Relaxed structures from a DFT study of interstitial O near the interface of Al2O3 on Ga-terminated GaAs(001)

They can include metastable forms and reference structures, such as a clean host or a free molecule. Learned potentials proposed many of the starting structures, and made any amorphous part.

A periodic cell (Al112As96Ga112H4O191, charge -2), relaxed in HSE06:
515
Lattice="11.3358 11.3358 0 -11.3358 11.3358 0 -0.0466 0.1965 31.2178" pbc="T T T"
Ga -3.183 14.242 0.137
Ga 8.613 8.618 0.182
Ga -2.677 8.704 0.151
Ga 2.596 8.795 0.198
Ga -8.756 8.853 0.23
Ga 8.152 14.078 0.25
Ga 0.149 11.233 0.299
Ga -11.244 11.25 0.305
O 1.719 15.375 0.271
Ga -5.729 16.735 0.339
Ga 5.804 16.856 0.307
Ga 5.282 11.781 0.474
Ga -6.047 11.86 0.453
Ga 2.906 3.027 0.842
Ga 2.885 14.214 0.972
As -1.536 4.305 1.391
As 6.973 7.22 1.444
As -1.499 15.654 1.384
As 1.26 7.147 1.47
As -4.278 7.286 1.492
As 1.303 18.505 1.493
As 4.102 10.042 1.697
As 9.879 10.029 1.748
As -7.22 10.112 1.68
As -1.439 10.058 1.734
As 1.339 1.46 1.792
As -4.343 12.9 1.803
As 1.345 12.657 1.913
As 6.969 12.79 1.877
As 4.379 15.78 1.942
As 4.345 4.401 2.104
Ga -2.881 5.765 2.919
Ga -2.896 17.093 2.871
Ga -0.121 2.99 2.996
Ga -0.035 8.538 3.045
Ga 5.628 8.604 2.987
Ga -5.728 8.652 2.991
Ga -0.1 14.325 2.962
Ga 2.724 17.2 3.032
Ga 2.672 5.867 3.074
Ga -2.889 11.442 3.132
Ga -0.027 19.88 3.051
Ga -8.565 11.445 3.213
Ga 8.47 11.377 3.19
Ga 2.793 11.341 3.289
Ga 5.707 14.304 3.316
Ga -5.599 14.268 3.381
As -1.484 7.138 4.449
As 1.346 15.7 4.438
As -1.492 18.465 4.425
As -1.484 1.574 4.505
As 1.31 4.367 4.476
As 4.169 7.249 4.472
As -7.153 7.255 4.458
As -4.322 10.006 4.503
As 7.004 9.968 4.529
As -1.477 12.918 4.487
As 1.343 21.319 4.535
As -4.198 4.441 4.564
As 1.329 9.923 4.585
As -7.135 12.843 4.629
As 4.209 12.849 4.607
As -4.176 15.783 4.573
Ga -0.063 0.113 5.902
Ga 2.741 2.964 5.942
Ga -5.734 5.824 5.887
Ga -0.078 5.766 5.925
Ga 5.6 5.809 5.887
Ga 8.453 8.542 5.897
Ga -8.544 8.62 5.945
Ga -2.89 8.568 5.89
Ga -0.074 11.449 5.894
Ga 2.742 14.296 5.925
Ga -0.065 17.096 5.884
Ga -2.854 2.966 5.972
Ga 2.792 8.588 5.987
Ga -5.707 11.413 5.985
Ga 5.633 11.42 5.977
Ga -2.841 14.299 5.971
As 4.198 4.38 7.324
As -1.477 10.013 7.312
As 9.861 10.008 7.307
As 1.345 12.846 7.344
As 4.198 15.717 7.312
As 1.355 18.519 7.326
As 1.344 1.512 7.357
As -1.456 4.361 7.393
As -4.318 7.193 7.352
As 1.353 7.168 7.365
As 7.015 7.181 7.357
As -7.138 10.012 7.389
As 4.199 10.019 7.388
As -4.287 12.872 7.359
As 7.049 12.87 7.362
As -1.436 15.698 7.38
Ga -2.869 11.431 8.748
Ga 8.47 11.427 8.746
Ga 2.788 17.12 8.744
Ga -0.063 2.92 8.79
Ga -2.908 5.765 8.778
Ga 2.792 5.774 8.768
Ga -5.719 8.602 8.795
Ga -0.057 8.619 8.765
Ga 5.62 8.605 8.791
Ga -8.563 11.435 8.786
Ga 2.77 11.437 8.781
Ga -5.732 14.286 8.759
Ga -0.056 14.256 8.783
Ga 5.6 14.29 8.754
Ga -2.899 17.091 8.771
Ga -0.052 19.949 8.754
As 1.38 15.686 10.144
As 1.374 4.345 10.156
As -1.49 7.2 10.174
As 4.185 7.204 10.207
As -4.28 10.032 10.172
As 1.363 10.017 10.221
As 7.056 10.033 10.171
As -1.471 12.825 10.204
As 9.861 12.823 10.208
As -7.133 12.855 10.182
As 4.2 12.856 10.177
As -4.313 15.68 10.211
As 7.016 15.682 10.211
As -1.487 18.533 10.168
As 4.181 18.534 10.203
As 1.363 21.348 10.22
Ga -0.037 5.778 11.543
Ga -0.035 17.111 11.538
Ga 2.757 2.925 11.576
Ga -5.728 5.796 11.618
Ga 5.616 5.801 11.616
Ga -2.895 8.614 11.612
Ga 8.443 8.613 11.607
Ga -5.69 11.438 11.589
Ga 5.642 11.439 11.586
Ga -2.923 14.21 11.624
Ga 8.408 14.211 11.624
Ga 2.758 14.263 11.571
Ga -0.044 0.101 11.652
Ga 2.777 8.601 11.675
Ga -0.044 11.44 11.653
Ga 2.777 19.934 11.673
As -1.435 4.323 12.92
As -1.431 15.656 12.92
As 4.152 4.362 12.954
As 1.331 7.136 13.047
As -4.346 7.259 13.043
As 6.994 7.263 13.045
As -7.074 10.044 13.028
As 4.26 10.047 13.032
As 4.15 15.69 12.959
As 1.332 18.466 13.045
As 1.38 1.54 13.054
As -1.451 9.982 13.053
As -4.335 12.807 13.103
As 6.996 12.807 13.101
As 1.384 12.877 13.054
As -1.454 21.316 13.053
Ga -2.839 17.101 14.247
Ga -2.845 5.764 14.25
Ga -0.056 2.995 14.442
Ga -8.444 11.5 14.433
Ga 2.886 11.496 14.444
Ga -5.845 14.297 14.404
Ga -0.053 14.326 14.445
Ga 5.488 14.29 14.413
Ga 2.784 5.718 14.455
Ga -0.026 8.588 14.505
Ga -2.894 11.322 14.496
Ga 8.437 11.323 14.494
Ga 2.779 17.046 14.455
Ga -0.028 19.919 14.499
Ga -5.785 8.621 14.584
Ga 5.552 8.628 14.588
As -4.346 4.452 15.588
As -4.346 15.793 15.582
As -1.496 7.048 15.837
As -9.749 9.961 15.771
As 1.586 9.956 15.789
As -1.457 12.83 15.803
As 9.872 12.837 15.797
As -1.49 18.377 15.836
As 4.002 7.23 15.889
As 3.999 18.561 15.882
As 1.365 4.323 15.961
As -7.22 12.992 15.984
As 4.117 12.982 15.999
As 1.366 15.649 15.969
As -4.244 9.954 16.078
As 7.091 9.96 16.085
Ga -3.116 14.232 16.893
Ga 8.216 14.227 16.906
Ga -5.729 5.845 17.04
Ga 5.615 5.852 17.043
Ga -11.107 11.53 16.964
Ga 0.228 11.52 16.989
Ga -5.517 11.738 17.214
Ga 5.816 11.733 17.244
Ga 0.164 5.977 17.348
Ga -3.138 8.02 17.359
Ga 0.169 17.306 17.356
Ga -3.131 19.361 17.352
Ga 2.382 2.725 17.614
Ga 2.382 14.046 17.625
Ga 2.636 8.596 17.728
Ga 2.629 19.944 17.701
O 0.895 7.686 17.919
O -4.334 13.107 17.878
O 6.993 13.113 17.9
O 0.905 19.017 17.909
O -4.687 7.174 17.959
O 6.658 7.179 17.961
H -6.321 16.133 18.036
H 5.005 16.115 18.023
O -10.049 12.577 18.177
O 1.296 12.556 18.197
O -0.161 10.397 18.441
O -0.161 21.738 18.404
O -2.627 3.674 18.473
O -2.625 15.016 18.459
O -7.04 8.394 18.633
O 4.309 8.378 18.659
O -6.537 11.235 18.674
O 4.802 11.223 18.708
Al -0.243 8.694 18.838
Al -0.229 20.041 18.819
O -0.09 5.075 18.936
O -1.92 8 18.872
O -0.082 16.399 18.945
O -1.907 19.347 18.851
O 2.835 3.879 19
O 2.836 15.202 19.008
O -9.014 10.004 19.201
O 2.334 9.975 19.227
Al -3.789 13.751 19.497
Al 7.533 13.771 19.519
Al -5.547 7.612 19.557
Al 5.81 7.601 19.572
Al -10.239 11.303 19.552
Al 1.118 11.275 19.576
Al -1.32 3.874 19.709
Al -1.302 15.173 19.688
Al -7.31 9.748 19.783
Al 4.044 9.735 19.814
Al -6.126 12.122 20.098
Al 5.214 12.11 20.136
O -4.951 15.093 20.07
O 6.366 15.116 20.08
Al -6.988 15.374 20.129
Al 4.366 15.369 20.105
Al 1.362 4.749 20.165
Al 1.365 16.073 20.176
O 4.882 17.387 20.229
O 4.893 6.033 20.266
O 1.848 6.605 20.3
O -4.419 12.078 20.316
O 6.925 12.077 20.332
O -2.192 13.588 20.281
O 1.834 17.918 20.319
O 0.323 3.168 20.365
O -4.02 6.901 20.403
O -5.276 9.301 20.423
O 6.079 9.293 20.448
O 9.096 13.664 20.363
O 0.341 14.474 20.354
O -3.984 18.212 20.387
Al -2.476 7.671 20.593
O -0.033 8.59 20.609
Al -2.46 19.031 20.571
O 0.008 19.959 20.578
O 10.857 11.325 20.716
O 4.347 13.55 20.71
O -6.998 13.554 20.692
Al -4.126 5.194 20.824
O -0.439 11.255 20.792
Al -4.078 16.497 20.796
O -2.312 4.932 20.864
O -2.288 16.178 20.867
O -9.507 12.226 21.01
O 1.852 12.204 21.011
Al 3.428 6.692 21.056
O -7.502 8.437 21.142
O -2.618 9.352 21.111
O 8.756 9.378 21.087
Al 3.427 18.031 21.054
O 3.846 8.428 21.163
Al -4.023 10.486 21.212
Al 7.34 10.486 21.23
O -7.065 11.01 21.15
O 4.287 11.001 21.199
O 3.002 4.634 21.282
O 3.055 15.968 21.28
Al 0.552 7.07 21.445
Al -1.6 12.439 21.367
Al 9.699 12.459 21.384
Al 0.502 18.386 21.442
Al -0.957 9.785 21.615
Al -0.902 21.166 21.562
Al 0.868 2.208 21.698
O 0.274 5.293 21.665
Al 0.889 13.524 21.69
O 0.32 16.567 21.713
Al -7.961 12.485 21.795
Al 3.379 12.502 21.839
O -1.405 18.409 21.934
O -1.467 7.137 22.062
O -2.769 11.546 22.232
Al -6.34 9.249 22.265
Al 5.017 9.217 22.292
O 8.543 11.562 22.274
Al -1.374 5.266 22.41
Al -1.356 16.555 22.408
O -4.602 5.205 22.534
O -4.558 16.503 22.501
O -0.601 1.847 22.629
O -0.577 13.157 22.633
O -4.886 10.306 22.841
O 2.158 14.048 22.833
O 2.093 2.777 22.858
O 3.488 6.526 22.907
O 6.512 10.274 22.879
O 3.496 17.898 22.914
O 6.026 7.837 23.015
O -5.319 7.857 23.037
Al 2.946 15.808 23.037
O 0.975 19 23.043
Al 2.913 4.507 23.076
O 1.038 7.657 23.057
Al 5.379 6.148 23.239
O -4.665 13.367 23.227
O -0.522 21.168 23.244
O -2.342 3.866 23.317
Al -5.989 6.178 23.329
O -0.596 9.659 23.343
O 6.638 13.461 23.254
O -2.336 15.129 23.295
O -7.385 12.13 23.416
O 3.977 12.15 23.465
Al -4.12 15.062 23.46
Al 7.203 15.129 23.522
O -6.718 15.659 23.467
O -7.648 9.388 23.588
O 3.702 9.354 23.619
O 4.603 15.724 23.603
Al -3.662 11.665 23.773
Al 7.661 11.664 23.827
Al 2.57 19.267 23.811
Al -0.695 7.612 23.853
Al 2.626 7.855 23.879
Al -0.793 18.954 23.858
Al -1.51 2.474 24.009
O -0.721 5.82 24.032
Al -1.492 13.777 24.029
Al -4.211 8.836 24.095
Al 7.191 8.88 24.061
O -0.829 17.149 24.057
Al -6.011 12.854 24.222
O -9.862 12.028 24.333
O 1.48 11.981 24.293
Al 5.305 12.974 24.269
O -2.521 19.416 24.272
Al 0.376 10.622 24.501
Al -8.305 10.883 24.452
Al 3.068 10.854 24.467
Al 0.338 22.004 24.508
Al 1.539 2.602 24.649
O -3.093 10.156 24.559
Al 1.523 13.902 24.64
O 2.04 15.751 24.569
O 2.08 4.443 24.692
O -2.584 7.785 24.695
O 8.743 12.763 24.845
O 8.142 10.284 24.877
O -2.583 12.718 24.865
O -0.189 3.093 24.956
O 5.173 6.205 24.972
O 1.753 9.629 25.03
O -0.18 14.44 24.95
O 1.745 21.006 25.001
O -6.072 6.278 25.079
O -4.571 15.447 25.101
O -4.912 11.797 25.21
O 6.358 11.884 25.225
O 6.76 15.525 25.169
Al -6.369 15.713 25.244
Al -0.461 4.804 25.401
O -6.719 13.917 25.377
Al 4.949 15.789 25.402
O 6.043 8.927 25.542
Al -1.875 9.354 25.526
O 4.586 13.989 25.489
Al -0.571 16.155 25.466
O 2.282 18.516 25.479
O -0.348 19.544 25.548
O 2.313 7.115 25.571
O -0.335 8.148 25.594
O -5.239 8.933 25.621
Al -1.928 20.581 25.617
O -0.74 10.744 25.842
O -7.356 11.379 25.912
O 3.963 11.356 25.942
O -0.758 22.054 25.877
Al 2.2 16.793 26.01
Al 5.796 7.275 26.168
Al 1.277 19.799 26.228
O -1.984 5.103 26.31
Al -5.512 7.315 26.346
Al 1.319 8.416 26.268
Al 5.651 10.483 26.342
O -3.951 17.874 26.35
O 2.017 2.295 26.4
Al 2.302 5.415 26.383
Al -5.712 10.505 26.354
Al 7.789 12.416 26.416
O 2.003 13.594 26.395
Al -2.413 7.056 26.505
Al -3.556 12.485 26.457
O -1.954 16.196 26.509
O 3.917 4.671 26.622
Al 3.681 13.021 26.595
Al -7.637 13.068 26.557
Al -3.748 15.892 26.61
Al -3.763 4.521 26.716
O 3.72 16.221 26.659
O 0.604 16.566 26.739
O 0.542 5.163 26.793
O -4.037 6.47 26.821
O 7.888 14.065 27.042
O -2.495 8.866 27.105
O -3.477 14.097 27.107
O -2.52 20.282 27.29
O 4.661 7.205 27.512
O -6.748 7.227 27.597
Al -0.813 11.051 27.575
Al 10.539 11.081 27.578
O 6.684 11.434 27.618
O -4.725 11.496 27.621
Al -2.993 18.577 27.581
O 2.079 20.374 27.733
Al 0.849 2.307 27.777
O 2.094 8.995 27.763
O -6.521 9.838 27.84
O 4.83 9.798 27.826
O -2.323 11.902 27.795
O 9.068 12.005 27.839
Al 0.859 13.572 27.811
O 6.025 15.834 27.817
O -5.087 16.115 27.818
O -0.69 3.123 28.015
O -1.436 6.876 28.003
O 0.706 11.824 28.035
O -10.641 11.912 28.046
Al -0.973 5.133 28.078
O -0.646 14.385 28.055
Al -0.961 16.505 28.144
O -1.319 18.283 28.11
Al 4.518 5.501 28.153
O 4.366 12.974 28.197
O -6.962 13.054 28.162
O 2.647 5.623 28.346
Al 4.509 16.86 28.264
Al -2.35 2.613 28.421
Al 3.766 8.476 28.355
Al -7.611 8.553 28.373
O -0.335 9.646 28.508
Al -2.354 14.112 28.478
O -0.268 21.068 28.556
O -2.734 4.482 28.723
Al 4.867 11.275 28.739
Al -6.443 11.354 28.712
Al -1.699 8.516 28.755
Al 1.442 10.317 28.906
Al -9.868 10.393 28.913
O -2.57 15.837 28.969
Al -1.53 19.918 28.965
O 1.904 2.915 29.065
O 1.884 14.115 29.139
O -3.783 18.36 29.105
Al 7.72 11.421 29.23
Al -3.62 11.469 29.2
O 3.127 16.605 29.222
Al -4.388 4.86 29.28
O -8.279 11.338 29.251
O 3.055 11.254 29.296
Al -4.267 16.687 29.321
Al 1.737 4.728 29.528
Al 3.173 13.012 29.525
Al -8.166 13.097 29.476
O 0.044 5.308 29.594
O 0.171 16.676 29.59
O -5.604 6.073 29.724
O -2.924 9.832 29.72
O 5.142 5.691 29.813
O 8.523 9.895 29.828
Al 1.739 15.852 29.809
O -3.043 13.191 29.879
O 8.274 13.18 29.893
O 3.508 8.41 30.037
O -7.864 8.486 30.048
O 6.023 11.417 30.079
O -5.313 11.47 30.072
H -0.624 0.955 30.4
H -0.555 12.275 30.393
O -1.567 7.711 30.474
O -1.345 19.159 30.637
O 1.189 10.116 30.694
O 1.218 21.547 30.711
O 6.911 15.575 30.923
O -4.329 15.85 30.935
O -7.372 13.354 31.006
Ga -0.492 6.261 31.127
O 3.961 13.283 31.055
Ga -0.399 17.571 31.15
O 2.19 4.615 31.154
